wurtzite AlN, C-on-N substitution, net spin 1 μB at charge 0 and 0 μB at charge -1 by HISS (remark: this level is far from its measurements; from an extrapolated curve; such barriers missed their lab check, and real ones can be far lower) => classical hole-capture energy barrier from the crossing of the configuration-coordinate curves, initial charge -1 0.59 eV
(-111)-oriented monoclinic HfO2 after surface hydroxylation (2.3 × 10¹⁴ terminal and 2.3 × 10¹⁴ bridging OH groups/cm²), surface Hf atom (bonded to 6 O, and to N of the adsorbate; 1.7 Å below the adsorbate-free surface's top heavy atom; one of 2 alike) beside intact adsorbed Hf(NMe2)4, coverage 0.76 per nm² by r²SCAN+rVV10 (remark: at best metastable, as a reacted form is lower) => min. Hf-O bond distance 2.11 angstrom, longest Hf-O bond distance 2.27 angstrom, Hf–N(ads) bond length 2.35 angstrom
the 180° domain wall on (010) in polar orthorhombic (Pca21) ZrO2, with the tetragonal pattern reversed and the polar layers in register, which is locally Pbca, at -2% biaxial strain across the polar axis by HSE06 on r²SCAN+rVV10 geometries (remark: not checked against measurements) => calculated band gap (of a single domain, on the supercell's k-mesh) 5.51 eV, calculated band gap (with the walls, on the supercell's k-mesh) 5.47 eV, VBM energy measured from the VBM of a single domain 0.00 eV, conduction-band edge shift relative to a single domain -0.04 eV
amorphous Si3N4 with 4.3 NH2 and 4.3 NH per nm², reaction N-H* + MoO2Cl2 → N-MoO2Cl* + HCl at a full inhibitor layer of CF3COOH (bound by CF3COOH + NH2* → C2O2F3* + NH3; 3.4 per nm²), 1.16 nm² cell, gas at 10 Pa by transition-state theory on optB88-vdW//r²SCAN+rVV10 (remark: not checked against measurements; its edge-sharing tetrahedra may be unusually reactive; one patch of a glass that a learned potential made; the slab has a lower form; with estimated vibrations) => Arrhenius activation energy referenced to the adsorbed state at 400 °C 1.34 eV, log10 of the first-order rate constant for reaction of the adsorbed species, in s⁻¹, at 400 °C 3.2, log10 of the reverse rate constant in s⁻¹ at 400 °C 10.7, log10 γ (γ = reaction probability per collision) at 400 °C -8.5
TiCl4/hydroxylated anatase TiO2(001), terminal OH density 4.7 nm⁻², coverage 0.78 per nm², intact by r²SCAN+rVV10 (remark: the real surface's reconstruction is left out; a bond of the surface opens) => deformation energy of the surface 3.16 eV, ΔE_def of the adsorbate 2.14 eV, interaction energy of adsorbate and substrate frozen in their adsorbed geometries -6.81 eV, nonlocal vdW term of the adsorption energy -0.55 eV, change in vibrational zero-point energy (ZPE) due to adsorption 0.03 eV, highest harmonic wavenumber of the adsorbate 780 cm⁻¹
an adlayer of CN on Si-terminated tetragonal WSi2(112), 1.24 nm² cell by rev-vdW-DF2 (remark: not checked against measurements; the surface itself rearranges; at best metastable in rev-vdW-DF2; may be far too high, as forms that rebuild the surface were set aside) => E_f/adsorbate (mean) at 14.5 per nm², gas references CH4, NH3 and H2 2.93 eV
non-crystalline In2O3, O atom (bonded to 4 In; 2.68 Å from the defect) at an O vacancy holding two H (charge 0; as two H on metals; the missing O was bonded to 4 In; nearest metals In at 2.0 Å, In at 2.1 Å, In at 2.9 Å, In at 3.2 Å and In at 3.6 Å) by r²SCAN (remark: not checked against measurements; a learned potential made the glass; the structure isn't a minimum in HSE06; with the core hole its sign may differ) => initial-state O 1s binding energy relative to the average for oxygen in the defect-free film 0.80 eV, initial-state chemical shift of the O 1s XPS binding energy from the same atom's defect-free value 0.00 eV
capture of a free electron by vapor-phase AcOH with dissociation to CH3CO⁻ + OH, parent molecule: acetic acid by CCSD(T)//ωB97X-D3(BJ) (remark: not checked against measurements) => thermochemical threshold at 0 K 4.20 eV
a-In–Ga–Zn–O with cation ratio In:Ga:Zn = 2:1:2, Ga atom (neighbours O at 1.85, 1.86 and 1.87 Å; H at 1.67 Å; nearest metal Zn at 3.08 Å; 1.67 Å from the defect) at an O vacancy holding one H (charge -1; as H on metal; the missing O was bonded to 2 Ga and 1 Zn; nearest metals Zn at 1.7 Å, Ga at 1.8 Å, Ga at 2.6 Å, Zn at 2.9 Å and In at 3.2 Å) by r²SCAN (remark: not checked against measurements; a learned potential made the glass; it may ionize in a larger cell; metals trap two of the electrons, and in HSE06 such forms are almost never as stable as charge +1; includes a lasting rearrangement of the glass; without the cell's charged background, about 0.2 eV higher per unit of positive charge; with the core hole its sign may differ) => initial-state Ga 1s binding energy relative to the average for gallium in the defect-free film 0.44 eV, initial-state chemical shift of the Ga 1s XPS binding energy from the same atom's defect-free value 0.49 eV
gas-phase reaction HfI4 + cyclo[OSiH2OSiH2OSiH2OSiH2] → Hf(OSiH2OSiH2OSiH2OSiH2I)I3, second reactant: a molecular model of a siloxane ring of four Si; surface modeled: silica by PW6B95-D3(BJ)//ωB97X-D3(BJ) (remark: not checked against measurements; the new group bends back onto the metal, which a surface may not allow; the bond is only partly broken in the product) => ΔH of reaction at 298 K -14.5 kJ mol⁻¹
clean TiN(100) surface, reaction [C4H9S]* + Ru(EtCp)(dmpd) → dmpd* + [C4H9S]Ru(EtCp) (Ru(EtCp)(dmpd) = (2,4-dimethylpentadienyl)(ethylcyclopentadienyl)ruthenium) at a full inhibitor layer of butanethiol (bound by BuSH → C4H9S* + ½ H2; 5.6 per nm²), less one molecule per cell,, 1.78 nm² cell by optB88-vdW//r²SCAN+rVV10 (remark: not checked against measurements; from a constrained structure, not a true saddle; its electronic state is in doubt; the reference layer relaxed to a lower form) => barrier height measured from the adsorbed state 5.86 eV
clean Ru(0001) surface, O atom (bonded to C and Si) of intact adsorbed Si(OEt)4, coverage 0.99 per nm² by r²SCAN ΔSCF on r²SCAN+rVV10 geometries (remark: not checked against measurements; the hole is probably overscreened in this small cell; a charge-transfer final state, so the main line may lie higher) => core-level O 1s binding-energy shift (relative to O bonded to C and Si in gaseous Si(OEt)4, after adding the adsorbate-free surface's work function) 1.23 eV, final-state (screening) part of the O 1s shift (relative to O bonded to C and Si in gaseous Si(OEt)4, after adding the adsorbate-free surface's work function) -1.44 eV
SiF3* on Ir(211) by rev-vdW-DF2 => Bader charge on the adsorbate (net) 0.24 e, work function shift on adsorption at 1 adsorbate per 1.09 nm² 0.58 eV, highest harmonic vibrational frequency of the adsorbate 891 cm⁻¹
free pair of neutral zirconium and bismuth atoms, lowest electronic state found, relative to the separate atoms by scalar-relativistic PBE0 (remark: not checked against measurements; lacks spin-orbit coupling, which matters here) => pair interaction energy at an interatomic distance of 1.1 Å 197.2 eV, pair interaction energy at an interatomic distance of 1.2 Å 132.9 eV, pair interaction energy at an interatomic distance of 1.3 Å 90.25 eV, pair interaction energy at an interatomic distance of 1.4 Å 61.30 eV, pair interaction energy at an interatomic distance of 1.5 Å 41.60 eV, pair interaction energy at an interatomic distance of 1.6 Å 28.19 eV
gaseous (tert-butylimido)tris(ethylmethylamido)tantalum (Ta(NtBu)(NEtMe)3), N atom (bonded to C and Ta), isolated molecule by r²SCAN on r²SCAN+rVV10 geometries => ground-state Bader charge of N -1.30 e, Bader charge on core-ionised N, counting the hole's positive charge -1.15 e
wurtzite-structure Al0.67Sc0.33N with 8.33% of its cation sites occupied by B, stress-free, one quasi-random Al28Sc16B4N48 cell by r²SCAN => stiffened longitudinal acoustic velocity along c 8.19 km s⁻¹
aqueous cleavage of the Si-O bond of Si(OH)3-OH by NH2OH (by its O), 3 further explicit waters, etchant at 1 mol/L, associative path by ωB97M-V/C-PCM//B3LYP-D4 (remark: this method missed its lab check) => G_rel of the reactant complex (RC) at 25 °C, with the infinitely separated reactants set to zero 25.5 kJ mol⁻¹, ΔG of TS1 for Si-O bond formation at 25 °C with respect to the separate reactants 53.3 kJ mol⁻¹, free-energy difference at 25 °C (first intermediate, an adduct, minus separated reactants) 40.7 kJ mol⁻¹, relative Gibbs energy of TS2 (hydrogen transfer, 25 °C, separated reactants as zero) 77.7 kJ mol⁻¹, ΔG of the second intermediate vs. separated reactants (adduct, 25 °C) 71.6 kJ mol⁻¹, Gibbs free energy of the product complex relative to the separated reactants at 25 °C 27.1 kJ mol⁻¹
gas-phase reaction GeMe3(OiPr) → GeHMe3 + Me2CO by CCSD(T)//PBE0-D3(BJ) (remark: not checked against measurements) => enthalpy change of the reaction at 298 K 94.2 kJ mol⁻¹
CoCl⁻ formation by electron attachment to gas-phase CoOCl with loss of a neutral oxygen atom by r²SCAN-D4//ωB97X-D3(BJ) (remark: not checked against measurements) => thermochemical threshold at 0 K 3.22 eV
Si(111) surface whose outermost atoms are each bonded to one terminal H, ordered monolayer of the alkene C20H40 (Si-H* + R-CH=CH2 → Si-CH2CH2R*, R = octadecyl), 5.21 molecules per nm², 2 per cell by r²SCAN+rVV10 on rev-vdW-DF2 geometries (remark: this kind of calculation missed its lab check; such changes were mostly too negative) => WF shift vs. uncoated substrate (flat-band vacuum-level step) -0.92 eV
MnP-type NiSi [Pnma], C migration by the interstitial mechanism, path: the lowest for long-range travel along one line by GGA-PBEsol (remark: a rival form or path lies close; not checked against measurements) => activation energy for migration under hydrostatic strain, volume change -1.5% 0.945 eV, activation energy for migration under hydrostatic strain, volume change +1.5% 0.891 eV, migration energy at -2% biaxial strain in the (001) plane 1.145 eV, migration energy at -1% strain under uniaxial stress along [100] 1.022 eV, migration energy at +1% strain under uniaxial stress along [100] 0.837 eV
t-phase ZrO2 (space group P42/nmc) with 6.25 cation% Y and 6.25 cation% Nb, stress-free, one quasi-random Zr28Y2Nb2O64 cell by LDA (remark: not checked against measurements) => smallest pseudocubic lattice constant 5.036 angstrom, intermediate pseudo-cubic cell parameter 5.062 angstrom, maximum pseudocubic lattice parameter 5.101 angstrom
N substituting for the Ge atom at a dangling-bond site (three Ge back bonds) near the Al2O3/Ge(001) interface, 0.3 Å into the Ge from interface 1, the upper (001) face of Ge against Al2O3 by r²SCAN (remark: one site in one model; shallow levels aren't counted) => charge state of lowest formation energy over the whole Ge band gap 0.00 e
an isolated pair of neutral Pd and Pb atoms, lowest electronic state found, spin-unrestricted by scalar-relativistic r²SCAN (remark: spin-contaminated, so the true ground state's may differ) => net number of unpaired electrons at 0.6 Å 0.00